crystal & space group & case & method & remark & result \\
\hline
rhombohedral BaTiO3 & R3m & interstitial Al & r²SCAN & - & net atomic charge of Al from Bader analysis, defect charge state +3 2.54 e \\
AlN(0001), with three F for every four top Al atoms & - & top Al atom (originally bonded to 3 N and 3 F) carrying 1 Cl (the surface has 1 F fewer), 1.33 nm² cell & r²SCAN+rVV10 & the polar slab has an unscreened field & Bader charge q of the aluminum atom 2.49 e; outward shift of the Al atom -0.21 Å; length of the shortest bond between Al and a surface atom 1.86 Å; number of surface bonds retained by the Al atom 3 \\
clean amorphous Al2O3 surface & - & top Al atom (originally bonded to 3 O) carrying 2 HCOO (the surface has 2 H on its O atoms), in-plane supercell area: 1.11 nm2 & r²SCAN+rVV10 & one patch of a glass that a learned potential made & Bader charge q of the aluminum atom 2.60 e; total Bader charge of the ligands -1.77 e; outward shift of the Al atom 0.67 Å; length of the shortest bond between Al and a surface atom 1.77 Å; number of surface bonds retained by the Al atom 3 \\
Al on Mo's site in a stack of monoclinic HfO2(010) between Mo(110) electrodes with 5.6 more O per nm² & - & at interface 1, in the electrode monolayer next to the oxide, with 9 Mo–defect and 2 O–defect bonds, 9.4×10¹³ cm⁻² & HSE & one site in one model & charge state of the Al atom by Bader charge partitioning 1.70 e \\
clean (2×2)-reconstructed GaN(0001) with gallium adatoms & - & neutral Al atom on Ga's site, 1.05 nm² simulation cell & r²SCAN+rVV10 & - & Bader charge of the Al atom (in an adatom's place) 1.09 e; Bader charge of the Al atom (in the top atomic layer (a site that bears an adatom)) 2.28 e; Bader charge of the Al atom (in the top atomic layer (a threefold site)) 2.45 e; Bader charge of the Al atom (in the third atomic layer) 2.50 e; Bader charge of the Al atom (in the fifth atomic layer) 2.50 e \\
α-AlF3(01-12) at its fivefold-coordinated site & - & top Al atom (originally bonded to 5 F) carrying 3 HCOO (the surface has 3 F fewer), in-plane supercell area: 1.92 nm2 & r²SCAN+rVV10 & a state may be metastable & Bader charge q of the aluminum atom 2.65 e; total Bader charge of the ligands -2.56 e; outward shift of the Al atom 1.48 Å; length of the shortest bond between Al and a surface atom 1.77 Å; number of surface bonds retained by the Al atom 3 \\
Al_Ti substitution in the TiN(001)/amorphous HfO2/TiN(001) sandwich containing 5.2 extra O per nm² & - & 0.9 Å from the outermost atomic plane of the electrode at interface 1, coordinated by 5 N and 1 O, 8.6×10¹³ cm⁻² & LAK & one site in one model; the defect moves or rebonds away from this site; includes another atom's leaving its site & charge state of the Al atom by Bader charge partitioning 2.55 e \\
wurtzite InN & P63mc & Al on In's site & r²SCAN & - & net atomic charge of Al from Bader analysis, defect charge state 0 2.49 e \\
macedonite (lead titanium oxide) & - & Al interstitial & r²SCAN & - & net atomic charge of Al from Bader analysis, defect charge state +3 2.53 e \\